DFT results

## aqueous cleavage of the Si-O bond of SiF-O at a corner of the cage Si4O6, whose other corners bear H (a cluster model of SiO2) by acid hydrolysis with H3O⁺, associative attack at 1 molar etchant, with 3 more water molecules included explicitly
r2SCAN-D4/SMD//B3LYP-D4 results
remark: this method missed its lab check; probably too high, as the hydronium must stay beside the bond
Gibbs energy ΔG at 25 °C of the third intermediate (an adduct) referenced to infinitely separated reactants: 49.6 kJ mol⁻¹
ΔG(TS4) vs. separated reactants (Si–O cleavage, 25 °C): 50.7 kJ mol⁻¹
ΔG_PC relative to isolated reactants (T = 25 °C): -41.3 kJ mol⁻¹

## an adlayer of NH3 on Ru(0001), 1.02 nm² cell
harmonic free energies on r2SCAN+rVV10//rev-vdW-DF2 results
remark: rough, and ignores reactions
equilibrium coverage at 200 °C and 10 Pa NH3: 2.0 per nm²
equilibrium coverage at 300 °C and 10 Pa NH3: 0.0 per nm²
equilibrium coverage at 400 °C and 10 Pa NH3: 0.0 per nm²